## amorphous InGaZnO₄ (a-InGaZnO₄), O atom (neighbours Zn at 1.97 Å (which has 5 O), Zn at 2.00 Å (4 O), In at 2.12 Å (5 O), Ga at 2.18 Å (5 O); 3.47 Å from the defect) at an O vacancy (charge +1; the missing O was bonded to 2 In, 1 Ga and 1 Zn; nearest metals Zn at 2.2 Å, In at 2.3 Å, In at 2.3 Å, Ga at 2.5 Å and Zn at 3.3 Å)
HSE06 on r2SCAN geometries results
remark: not checked against measurements; a learned potential made the glass; the structure isn't a minimum in HSE06; it may ionize in a larger cell; this form is never the stable one in HSE06
isotropic ¹⁷O hyperfine coupling: -64.2 MHz
principal ¹⁷O hyperfine value (smallest in size): -53.2 MHz
principal ¹⁷O hyperfine value (middle in size): -53.4 MHz
principal ¹⁷O hyperfine value (largest in size): -86.0 MHz

## a-InGaZnO (In:Ga:Zn = 1:3:2), O atom (neighbours Ga at 1.80 Å (which has 3 O), Zn at 1.92 Å (4 O), Ga at 1.95 Å (5 O); 2.48 Å from the defect) at an O vacancy (charge +1; the missing O was bonded to 2 In, 1 Ga and 1 Zn; nearest metals In at 1.7 Å, Ga at 1.8 Å, Zn at 2.6 Å, In at 2.6 Å and Ga at 3.7 Å)
LAK on r2SCAN geometries results
remark: not checked against measurements; a learned potential made the glass; this form is never the stable one in HSE06
isotropic ¹⁷O hyperfine coupling: -23.5 MHz
principal ¹⁷O hyperfine value (smallest in size): -10.7 MHz
principal ¹⁷O hyperfine value (middle in size): -11.0 MHz
principal ¹⁷O hyperfine value (largest in size): -48.7 MHz

## amorphous In-Ga-Zn oxide (In:Ga:Zn = 1:4:1), O atom (neighbours Ga at 1.78 Å (which has 3 O), Ga at 1.90 Å (5 O), In at 2.20 Å (5 O); 2.95 Å from the defect) at an O vacancy (charge +1; the missing O was bonded to 1 In and 2 Ga; nearest metals Ga at 1.5 Å, Ga at 1.8 Å, In at 2.2 Å, Ga at 3.4 Å and In at 3.4 Å)
LAK on r2SCAN geometries results
remark: not checked against measurements; a learned potential made the glass; this form is never the stable one in HSE06
isotropic ¹⁷O hyperfine coupling: -38.4 MHz
principal ¹⁷O hyperfine value (smallest in size): -23.7 MHz
principal ¹⁷O hyperfine value (middle in size): -24.1 MHz
principal ¹⁷O hyperfine value (largest in size): -67.3 MHz

## amorphous Ga₂O₃ (a-Ga₂O₃), O atom (neighbours Ga at 1.86 Å (which has 4 O), Ga at 1.87 Å (3 O), Ga at 1.91 Å (4 O); 3.36 Å from the defect) at an O vacancy holding one H (charge 0; as H on metal; the missing O was bonded to 3 Ga; nearest metals Ga at 1.7 Å, Ga at 2.0 Å, Ga at 2.2 Å, Ga at 3.0 Å and Ga at 3.4 Å)
LAK on r2SCAN geometries results
remark: not checked against measurements; a learned potential made the glass; this form is never the stable one in HSE06
isotropic ¹⁷O hyperfine coupling: -73.2 MHz
principal ¹⁷O hyperfine value (smallest in size): -60.9 MHz
principal ¹⁷O hyperfine value (middle in size): -61.2 MHz
principal ¹⁷O hyperfine value (largest in size): -97.6 MHz

## non-crystalline Ga-Zn oxide of metal composition Ga:Zn = 5:1, O atom (neighbours Ga at 1.97 Å (which has 5 O), Ga at 1.97 Å (5 O), Ga at 2.03 Å (4 O), Zn at 2.14 Å (5 O); 2.9 Å from the defect) at an O vacancy (charge +1; the missing O was bonded to 2 Ga and 2 Zn; nearest metals Ga at 2.0 Å, Ga at 2.1 Å, Zn at 2.5 Å, Zn at 2.7 Å and Ga at 3.1 Å)
r²SCAN results
remark: not checked against measurements; a learned potential made the glass; this form is never the stable one in HSE06
isotropic ¹⁷O hyperfine coupling: -109 MHz
principal ¹⁷O hyperfine value (smallest in size): -98.0 MHz
principal ¹⁷O hyperfine value (middle in size): -98.0 MHz
principal ¹⁷O hyperfine value (largest in size): -131 MHz

## amorphous In-Zn oxide (In:Zn = 1:2), O atom (neighbours Zn at 1.92 Å (which has 4 O), Zn at 1.99 Å (4 O), Zn at 2.11 Å (4 O), In at 2.12 Å (4 O); 2.94 Å from the defect) at an O vacancy (charge +1; the missing O was bonded to 1 In and 3 Zn; nearest metals In at 2.2 Å, Zn at 2.4 Å, Zn at 2.5 Å, Zn at 2.6 Å and Zn at 3.3 Å)
HSE06 on r2SCAN geometries results
remark: not checked against measurements; a learned potential made the glass; the structure isn't a minimum in HSE06; it may ionize in a larger cell; this form is never the stable one in HSE06
isotropic ¹⁷O hyperfine coupling: -65.4 MHz
principal ¹⁷O hyperfine value (smallest in size): -50.4 MHz
principal ¹⁷O hyperfine value (middle in size): -50.8 MHz
principal ¹⁷O hyperfine value (largest in size): -95.0 MHz

## amorphous In-Ga-Zn oxide (In:Ga:Zn = 1:2:1), O atom (neighbours Ga at 1.84 Å (which has 3 O), Zn at 2.11 Å (5 O), In at 2.17 Å (5 O), In at 2.35 Å (5 O); 2.35 Å from the defect) at an O vacancy (charge +1; the missing O was bonded to 1 In, 2 Ga and 1 Zn; nearest metals Ga at 1.9 Å, Zn at 2.0 Å, In at 2.3 Å, Ga at 2.5 Å and Ga at 3.1 Å)
HSE06 on r2SCAN geometries results
remark: not checked against measurements; a learned potential made the glass; this form is never the stable one in HSE06
isotropic ¹⁷O hyperfine coupling: -68.4 MHz
principal ¹⁷O hyperfine value (smallest in size): -53.2 MHz
principal ¹⁷O hyperfine value (middle in size): -53.8 MHz
principal ¹⁷O hyperfine value (largest in size): -98.2 MHz

## non-crystalline Ga-Zn oxide of metal composition Ga:Zn = 2:1, O atom (neighbours Ga at 1.84 Å (which has 4 O), Zn at 1.96 Å (4 O), Zn at 2.05 Å (4 O); 5.2 Å from the defect) at an O vacancy (charge +1; the missing O was bonded to 3 Ga; nearest metals Ga at 1.5 Å, Ga at 2.2 Å, Ga at 2.6 Å, Zn at 3.3 Å and Ga at 3.3 Å)
HSE06 on r2SCAN geometries results
remark: not checked against measurements; a learned potential made the glass; this form is never the stable one in HSE06
isotropic ¹⁷O hyperfine coupling: -67.0 MHz
principal ¹⁷O hyperfine value (smallest in size): -56.5 MHz
principal ¹⁷O hyperfine value (middle in size): -56.7 MHz
principal ¹⁷O hyperfine value (largest in size): -87.9 MHz